Computed values

ZnNi₂Ti (Fm3̄m); DFT (r2SCAN); plasma frequency: 4.67 eV; rms electron group velocity at E_F: 3.94 ×10⁵ m/s; product of electrical resistivity ρ and carrier mean free path λ: 9.08 ×10⁻¹⁶ Ω m²
AcPS (Pnma); r2SCAN+rVV10; average Bader volume per Ac atom: 23.6 Å^3; average Bader volume per P atom: 24.4 Å^3; average Bader volume per S atom: 28.0 Å^3